First-principles data

PbSnSSe in Pm, sheet, 1 layer; HISS (remark: doubtful); ionization potential: 5.49 eV
(110)-oriented SnSi2Ge3 surface in Cmc2_1, slab thickness 7.9 Å, H-passivated; WC; ionization potential: 4.68 eV
InGaSe3 in Cmc21, sheet, 1 layer; DFT-LDA; ionization potential: 6.13 eV
MgPbS2 in C2/m, (100) surface, 14.0 Å film; r2SCAN meta-GGA; ionization potential: 4.47 eV